Calculated properties

When N-decorated O vacancy near the interface of amorphous SiO2 on amorphous InGaZnO4 (within non-crystalline InGaZnO4, 3.3 Å from interface no. 1) is calculated with TASK (remark: one site in one model; a metastable level in HSE06; the glass itself may hold the carrier; the passivant doesn't stay bonded at the defect; includes a wider rearrangement of the stack; an unsure charge correction; the same calculation in HSE06 missed its lab check), the (+5/+4) charge transition level above the VBM of amorphous InGaZnO4 is 2.46 eV.
We ran HSE06 on r2SCAN geometries on the metal atom (of those within 4 Å) whose 1s level changes most at an O vacancy (charge +2) in amorphous phase of In-Ga-Zn-O with 4:1:1 cation stoichiometry (remark: such values missed their lab check; a learned potential made the glass; some sites include a lasting rearrangement of the glass) and found that its site-averaged magnitude of the ⁶⁷Zn NMR quadrupolar coupling C_Q (7 such Zn sites) is 33.2 MHz, its smallest magnitude of C_Q = e²qQ/h for ⁶⁷Zn among 7 sites where the species is Zn is 17.4 MHz, its largest absolute ⁶⁷Zn quadrupole coupling constant C_Q among 7 sites occupied by Zn is 53.5 MHz and its 1σ dispersion in the magnitude of C_Q (e²qQ/h) for ⁶⁷Zn over 7 zinc sites is 14.0 MHz.
We ran ωB97M-V/SMD//B3LYP-D4 on the cleavage of the Si-N bond in SiF3-NHSi(NH2)3 (a Si3N4 model cluster) by aqueous F⁻ (3 additional explicit H₂O, etchant at 1 mol L⁻¹, associative reaction path) (remark: this method missed its lab check; ωB97M-V's Si-N barriers are far below those from measured etch rates) and found that its Gibbs free energy of activation ΔG‡ at 25 °C for the greatest climb from the reactants or any previously reached minimum is 43.1 kJ/mol, its log10(k_Eyring/s⁻¹) per bond at 25 °C with 1 mol/L etchant is 5.2 and its common logarithm of the per-bond second-order rate constant k_2 in L mol⁻¹ s⁻¹ (Eyring theory, 25 °C, infinite dilution) is 5.2.
When the (Zn_Ga–V_Ga) defect complex in InGaZnO4 (indium gallium zinc oxide) [P2/m] (cation-ordered structure, total magnetic moment 4 μB for q = +2 and 3 μB for q = +1) is calculated with DD-r2SCAN (remark: the same atoms are lower as another defect; the carrier changes its orbital on the way; such barriers missed their lab check, and real ones can be far lower), the non-radiative electron-capture barrier by Marcus theory, starting from charge state +2 is 1.16 eV and the Marcus activation energy for hole capture by the defect in charge state +1 is 0.02 eV.
When Sn-substituted GaSb (F-43m, 1.56% Sn occupancy on the Ga site, 2.7×10²⁰ cm⁻³) (without spin-orbit coupling, r2SCAN+rVV10 cell size and shape kept as before doping, periodically spaced neutral dopants) is calculated with r2SCAN meta-GGA (remark: the same calculation in HSE06 missed its lab check), the calculated host band gap change from the same number of free electrons alone (jellium countercharge, no dopant atoms) is 0.000 eV.
When the aqueous cleavage of the Si-Si bond of SiH(OSiH3)(SiH3)-SiH3 (a cluster model of silicon's native oxide) by water (helped by H3PO4) (3 further explicit waters, etchant at 1 mol/L, associative path) is calculated with PBE0-D3(BJ)/SMD//B3LYP-D4 (remark: this method missed its lab check; the change with temperature is unreliable), the log10(k_Eyring/s⁻¹) per bond at 80 °C with 1 mol/L etchant is -7.0 and the log10(k_Eyring/s⁻¹) per bond at 160 °C with 1 mol/L etchant is -5.3.
We ran RPBE//rev-vdW-DF2 on H abstraction from CH3CH2OH* to give CH3CHOH* and H* on Mo(110) bearing 1.7 PhEt per nm² (1.75 nm² cell, PhEt: ethylbenzene) (remark: not checked against measurements; the search may have missed a lower arrangement of the layer) and found that its ΔE of reaction with adsorbates at infinite separation is 0.08 eV.
We ran PBEsol on r2SCAN geometries on Re impurity in W [Pm-3n] (remark: the same calculation in r2SCAN missed its lab check on differences between solutes) and found that its equilibrium activation energy for diffusion by the vacancy mechanism, relative to its most stable site is 6.74 eV.